formula & symmetry & system & functional & remark & electron affinity χ [eV] \\
\hline
AgP$_2$VSe$_6$ & C2 & atomically thin sheet, 1 layer & HSE03 & doubtful: this k-mesh is coarse for a metal & 4.66 \\